C12H8F12I2N2 (space group P-1, #2) by r2SCAN + spin-orbit coupling → valence spin splitting 0.00 meV, valence spin splitting coefficient α 0.00 eV Å, conduction spin splitting 0.00 meV, conduction spin splitting coefficient α 0.00 eV Å
CsUO3Cl (space group P21/m, #11) by r2SCAN + spin-orbit coupling → valence spin splitting 0.00 meV, valence spin splitting coefficient α 0.00 eV Å, conduction spin splitting 0.00 meV, conduction spin splitting coefficient α 0.00 eV Å
downeyite (SeO2) by r2SCAN + spin-orbit coupling → valence spin splitting 0.00 meV, valence spin splitting coefficient α 0.00 eV Å, conduction spin splitting 0.00 meV, conduction spin splitting coefficient α 0.00 eV Å
KCaAs (space group P4/nmm, #129) by r2SCAN + spin-orbit coupling → valence spin splitting 0.00 meV, valence spin splitting coefficient α 0.00 eV Å, conduction spin splitting 0.00 meV, conduction spin splitting coefficient α 0.00 eV Å
NaCd2Zn2P3 (space group R-3m, #166) by r2SCAN + spin-orbit coupling → valence spin splitting 0.00 meV, valence spin splitting coefficient α 0.00 eV Å, conduction spin splitting 0.00 meV, conduction spin splitting coefficient α 0.00 eV Å
Wadsley–Roth Nb9VO25 by r2SCAN + spin-orbit coupling → valence spin splitting 2 meV, conduction spin splitting 0.00 meV
C14H20N6NiS4 (space group P-1, #2) by r2SCAN + spin-orbit coupling → valence spin splitting 0.00 meV, valence spin splitting coefficient α 0.00 eV Å, conduction spin splitting 0.00 meV, conduction spin splitting coefficient α 0.00 eV Å
Ba4SrCl10 (space group I4/m) by r2SCAN + spin-orbit coupling → valence spin splitting 0.00 meV, valence spin splitting coefficient α 0.00 eV Å, conduction spin splitting 0.00 meV, conduction spin splitting coefficient α 0.00 eV Å
Ba4PCl5 (space group Immm, #71) by r2SCAN + spin-orbit coupling → valence spin splitting 0.00 meV, valence spin splitting coefficient α 0.00 eV Å, conduction spin splitting 0.00 meV, conduction spin splitting coefficient α 0.00 eV Å
Rb3Hg2ZnF9 (space group P-3m1, #164) by r2SCAN + spin-orbit coupling → valence spin splitting 0.00 meV, valence spin splitting coefficient α 0.00 eV Å, conduction spin splitting 0.00 meV, conduction spin splitting coefficient α 0.00 eV Å
Zr2I3Br3 (space group P-62m, #189) by r2SCAN + spin-orbit coupling → valence spin splitting 0.00 meV, conduction spin splitting 0.00 meV
NH4NaSO4·2H2O (space group P212121, #19) by r2SCAN + spin-orbit coupling → valence spin splitting 2 meV, conduction spin splitting 0.00 meV